{"formula": "BaPt2Cd4", "sg": "P4_2/mnm", "case": "r²SCAN geometry", "xc": "HSE06 + Boltzmann transport with a constant relaxation time", "remark": "the same calculation in r2SCAN missed its lab check on Hall coefficients for a constant mean free path", "ordinary weak-field Hall coefficient at 295 K (negative if electron-like) (field along a) [×10⁻¹⁰ m³/C]": 1.67, "ordinary weak-field Hall coefficient at 295 K (negative if electron-like) (field along c) [×10⁻¹⁰ m³/C]": 4.04, "ordinary weak-field Hall coefficient at 295 K (negative if electron-like) (averaged over directions) [×10⁻¹⁰ m³/C]": 2.46}
{"formula": "C15 LaPt2", "sg": "Fd-3m", "case": "r2SCAN structure", "xc": "PBEsol + Boltzmann transport with a constant mean free path", "remark": "the same calculation in r2SCAN missed its lab check", "ordinary weak-field Hall coefficient at 295 K (negative if electron-like) [×10⁻¹⁰ m³/C]": 18.7}